RuOs3(10-10) surface (P63/mmc) | r2SCAN | work function φ: 4.92 eV
PbBiMnO4 (P21/c), temperature: 300 | HSE06 | Γ_4ph/Γ_total of heat-carrying modes (300 K, BTE, HSE06): 21.6 % | thermal-conductivity-weighted median phonon mean free path at 300 K from HSE06 BTE calculations: 2.0 nm
chalcocyanite (CuSO4), temperature: 300 | r²SCAN+U (remark: without scattering by spins) | lattice thermal conductivity along the most conductive direction at 300 K (BTE, r2SCAN+U): 2.64 W/(m·K) | average lattice thermal conductivity of the isotopically pure crystal at 300 K (BTE, r2SCAN+U): 2.30 W/(m·K) | lattice thermal conductivity along the a axis at 300 K from the Boltzmann transport equation with r2SCAN+U: 2.64 W/(m·K) | b-axis lattice thermal conductivity κl at T = 300 K from Boltzmann transport theory at the r²SCAN+U level: 2.18 W/(m·K) | phonon thermal conductivity in the c direction at 300 K from the BTE with r2SCAN+U force constants: 2.03 W/(m·K)
AgWO3 (Pm-3m) | r2SCAN | formation energy: -1.61 eV/atom
Cs4NbInP4 (P21212) | r2SCAN | compression modulus: 16 GPa
BiAlSe2 (I4/mcm) | r2SCAN | formation energy: -0.42 eV/atom
Be2SnGeP4 (Pmn21) | r2SCAN | compression modulus: 85 GPa
Mg2SnGeN4 (Pmn21), (110) surface | r2SCAN | E_surf: 1.70 J/m²
Sn3GeAs4 (Pm-3m) | r2SCAN | formation energy: 0.02 eV/atom
Tm10Zr4O23 (Amm2) | r²SCAN0 (remark: 4f levels left out) | calculated electronic band gap: 6.37 eV
LaCu2Al3 (P6/mmm) | r2SCAN | compression modulus: 99 GPa
SrMgPF (P4/nmm), gap: HSE06, wavelength: 248, period: 100, width: 30, height: 150 | an index that was given by hand (remark: with an index that was given by hand) | wire-grid transmission for the passed polarisation at 248 nm: 41 % | 248 nm refractive index (RI) of the film: 2.79 | extinction coefficient k of the film at 248 nm: 1.60